DFT results

Co2Cu2NiAg in Amm2 by SevenNet-0 (machine-learned potential) → heat of formation 0.25 eV per atom
Pt3AgCu4In4 in P3m1 by DFT-PBEsol → heat of formation -0.13 eV per atom
Mn2PdNiSb2 in R3m by DFT-r2SCAN (remark: doubtful: it includes the strain energy of another functional's geometry) → heat of formation -0.43 eV per atom
Rb5AgAs2 in R-3m by WC → heat of formation -0.42 eV per atom
Sc2GeN in P63/mmc by RPA@r2SCAN → heat of formation -1.36 eV per atom
Sr2BiNbO6 in C2/m by DFT-r2SCAN → heat of formation -2.73 eV per atom
SrMg2PbTe4 in P2/m by WC → heat of formation -0.98 eV per atom
IrPb in P63/mmc by DFT-r2SCAN → heat of formation 0.18 eV per atom
RhAgPtNiAl4 in Pmmm by rMS-RPBEl (remark: doubtful: it includes the strain energy of another functional's geometry) → heat of formation -0.72 eV per atom
ordered MgS0.5Se0.25Te0.25 in I-42m by DFT-PBEsol → heat of formation -1.19 eV per atom
Na3Ag3As2 in R-3m by PET-OMat-S (machine-learned potential) → heat of formation -0.28 eV per atom
L12 titanium trialuminide by DFT-HSE06 → heat of formation -0.41 eV per atom [experiment: TiAl3 (I4/mmm): formation enthalpy = -145.2 kJ/mol (from fcc Al and alpha-Ti)]
Ba5Zn6 in P-6m2 by TPSS (remark: doubtful: it includes the strain energy of another functional's geometry) → heat of formation -0.12 eV per atom
SrO6Br2 in C2/c by SevenNet-0 (machine-learned potential) → heat of formation -0.76 eV per atom
Li2MnSnS4 in Pc by MACE-MPA-0 (machine-learned potential) → heat of formation -0.86 eV per atom
CaFeSn2 in Cmcm by DFT-r2SCAN → heat of formation -0.16 eV per atom
zirconium germanate in I-4m2 by SevenNet-l3i5+D3(BJ) (machine-learned potential) → heat of formation -2.40 eV per atom
Y3Co3Ge in Cmcm by MACE-MPA-0 (machine-learned potential) → heat of formation -0.38 eV per atom
Ti2VMoTe8 in Pmm2 by rev-vdW-DF2 → heat of formation -0.42 eV per atom
MoCr2Ge in Ama2 by DFT-PBEsol → heat of formation -0.14 eV per atom
Be4RuGe in F-43m by DFT (LDA) → heat of formation -0.24 eV per atom
Nb5Pb in Cmmm by DFT-HSE06 → heat of formation -0.01 eV per atom
GeTe2 in I4/mcm by DFT (LDA) → heat of formation 0.07 eV per atom
CdPb3S3Se in R3m by rMS-RPBEl (remark: doubtful: it includes the strain energy of another functional's geometry) → heat of formation -0.41 eV per atom